Crystal; System; Theory; Remark; Result
unsupported (010) nanosheet comprising 6 cationic layers of orthorhombic Pca21-HfO2; polar axis c, 2×1 cell, bare, doped with 2 La for Hf and 1 O vacancy per 53 Å² cell, dopants in the second cation layer at the face with the higher vacuum level before doping; r²SCAN on r²SCAN+rVV10 geometries; not checked against measurements; "solution energy (taking up hexagonal La2O3 and giving off monoclinic HfO2) -0.498 eV per La; change on doping in the vacuum-level step (face with the higher vacuum level before doping minus face with the lower vacuum level before doping) -0.46 eV"
suspended 6-cation-layer-thick TiO2 membrane cut parallel to the (101) plane of anatase (I41/amd); (2×1) surface supercell, unpassivated, 1 La_Ti + 1 F_O per 39 Å², dopants in the subsurface (second) cation layer; LDA on r²SCAN+rVV10 geometries; not checked against measurements; "solution energy (taking up hexagonal La2O3 and HF and giving off rutile TiO2 and H2O) 0.693 eV per La; change on doping in the vacuum-level step (face near the dopants minus far face) -0.58 eV"
a free-standing (101) film of 6 cation layers cut from tetragonal (P42/nmc) ZrO2; indexed on a 3.6 × 3.6 × 5.2 Å cell, 1×2 cell, bare, doped with 2 La for Zr and 1 O vacancy per 91 Å² cell, dopants in the outermost cation layer; r²SCAN+rVV10; not checked against measurements; "solution energy (taking up hexagonal La2O3 and giving off monoclinic ZrO2) -1.341 eV per La; change on doping in the vacuum-level step (face near the dopants minus far face) -0.67 eV"
a free-standing (10-10) film of 6 cation layers cut from wurtzite (P63mc) AlN; 3×2 cell, bare, doped with 1 La for Al per 92 Å² cell, dopants in the middle layers; r²SCAN+rVV10; not checked against measurements; "solution energy (taking up rock-salt LaN and giving off wurtzite AlN) 3.036 eV per La; magnitude of the change on doping in the vacuum-level step 0.11 eV"